Computed values

crystal; symmetry; system; theory; remark; result; measured
Cd7Be8MgSi16As32; I-4; -; r2SCANh; -; magnetic moment per atom 0.00 μ_B/atom; -
CdMo6Se8; R-3; -; r²SCAN; -; E_f -0.60 eV atom⁻¹; -
WTiSi; Pnma; -; r²SCAN; -; "spin polarization P of the electric current (P < 0 for minority spin) 0.00 %; lowest intraband plasma frequency over all polarization directions 2.78 eV; largest principal plasma frequency 3.66 eV; ρλ product 19.0 10⁻¹⁶ Ω m²; resistivity times electron mean free path along the axis where the product is smallest 15.2 10⁻¹⁶ Ω m²; worst-axis ρλ product 24.6 10⁻¹⁶ Ω m²"; -
Al3Pd2Eu(11-21) slab; P6/mmm; -; r²SCAN; -; surface energy 1.38 J/m2; -
TiMoN2; P-6m2; neutral N vacancy; r²SCAN; -; vacancy-induced change in total magnetic moment 0.00 Bohr magnetons; -
BiZr3N; Cmcm; -; r²SCAN; -; "D_calc 8.69 g/cm^3; formation energy with respect to competing phases 18 meV/atom; cohesive energy (E_coh) 5.84 eV atom⁻¹; Fermi-level density of states 0.54 per eV per atom"; -
Sc2MgO4; Fd-3m; spin-restricted; r2SCAN+U+rVV10; -; D_calc 3.56 g/cm^3; -
trinickel silicide; I4/mmm; -; r²SCAN; -; mean atomic volume 10.4 A^3/atom; -
InCu4Mn(11-23) slab; P6_3mc; -; r²SCAN; -; surface energy 1.57 J/m2; -
Zr3MgN4; I4/mmm; -; r2SCAN+rVV10; -; mean atomic volume 11.6 A^3/atom; -
NiMo9Si6(411) slab; I-42m; spin-restricted; r²SCAN; -; surface energy 2.49 J/m2; -
Nb2ZrC2; P-3m1; -; r²SCAN; -; E_f -0.68 eV atom⁻¹; -
Zr4YN4; I4/m; -; r²SCAN; -; "degree of elongation of the equilibrium particle shape 1.05; equilibrium crystal shape (ECS) flatness 1; relative area of the most exposed facet family in the Wulff construction 58.5 %; average surface energy of the equilibrium crystal shape 1.52 J/m2; energy of formation of a 5 nm nanocrystal -1.542 eV atom⁻¹; sphericity (Wulff construction) 0.83"; -
Al2Mo3Nb3(01-12) slab; R32; -; r²SCAN; -; surface energy 2.63 J/m2; -
GaNiY(101) slab; Pnma; spin-restricted; r²SCAN; -; vacuum work function 2.99 eV; -
wolframite-type MgWO4; P2/c; -; r²SCAN; -; "D_calc 6.91 g/cm^3; formation energy with respect to competing phases -99 meV/atom; cohesive energy (E_coh) 6.15 eV atom⁻¹"; density 6.89 g/cm³
Ag2GaBSe4; I-4; temperature: 300, carriers: electrons, doping: 19; r2SCAN's bands with HSE06's correction to the gap (with spin-orbit coupling); -; theoretical E_g^SOC 1.90 eV; -
VNb12Bi3O36(10-2) slab; P1; -; r²SCAN; may be polar; surface energy 0.75 J/m2; -
K2Fe4O7; P-31m; -; r2SCAN+U; -; "largest site-resolved magnetic moment 3.98 Bohr magnetons; magnetisation μ_0M 0.00 T; FM stabilisation energy against the most favourable competing order -269 meV per magnetic atom"; -
BeNi15Si24; P3m1; dilute-limit Be incorporation; r²SCAN; with the Be on Si; "dopant solution energy 0.42 eV; dopant solution enthalpy ΔH_sol at the solid solubility limit 0.92 eV; change in supercell volume induced by a single dopant atom -3.0 Å3; binding energy of the impurity-vacancy pair 0.04 eV"; -
luzonite AlGa3As4; -; -; HSE06's gap, shifted by Allen-Heine-Cardona theory (r2SCAN) and a learned potential's expansion (of a structure that only it relaxed); -; renormalised energy gap at 300 K based on r2SCAN phonons 1.51 eV; -
WIn2O6; P2_12_12_1; -; r²SCAN; -; K_0 166 GPa; -
Al2Ag6Ca; P4/mmm; -; r²SCAN; -; minimum site-exchange energy of two unlike atoms 0.06 eV; -
SnTi12Zr4Ba15O48; Cm; spin-restricted; HSE06; -; theoretical band gap 3.22 eV; -
K2Ge2Si2O7; P-3m1; -; r²SCAN; -; "separation between the self-trapped electron level and the bottom of the conduction band 1.93 eV; self-trapping energy of the electron polaron 0.40 eV"; -
inverse trirutile Cr2WO6; P42/mnm; -; r2SCAN+U+rVV10; -; E_f -2.33 eV atom⁻¹; -
cesium hexabromouranate(V); R-3; -; r2SCAN+rVV10; -; E_f -1.66 eV atom⁻¹; -
SnHgCu2Se2S2; C2; H at an interstitial site; the study of a defect (r2SCAN, against HSE06's band edges); -; energy of formation of the defect with the Fermi energy at the gap centre, in the growth limit that favours it 1.11 eV; -
Nb4BaO11(11-20) slab; P6_322; -; r²SCAN; perhaps lowered by a distortion; surface energy 0.87 J/m2; -
Fe2Rh5Ge; Pbam; -; r²SCAN; -; average energy of a set of vacancies 1.74 eV; -
Ga2GeO5; P-1; -; HSE06; -; theoretical band gap 4.67 eV; -
Cu2CdGeTe4; I-42m; -; r²SCAN; -; E_f -0.23 eV atom⁻¹; -